Simulation summary

rutile GeO₂ (space group #136), Os dopant on a Ge site, charge +2, atom: Ge with 6 O at 1.83 to 1.98 Å, 3.5 Å from the defect by PBEsol ΔSCF on r2SCAN geometries (remark: such values missed their lab check) -> Ge 2p core-level shift relative to the perfect crystal 0.65 eV
pseudomorphic Ge on Si(001), Ge atom (bonded to 2 Si at 2.41 to 2.57 Å and 2 Ge at 2.44 Å; 4.2 Å from the defect's centre; 0.6 Å into the Ge from the interface) at interstitial H (charge -1; 1.9 Å into the Si from the interface) in a stack by r2SCAN ΔSCF on HSE06 geometries (remark: atoms' shifts narrowly missed their lab check; one small model of the interface) -> Ge 2p XPS chemical shift from the mean binding energy inside the defect-free germanium -0.63 eV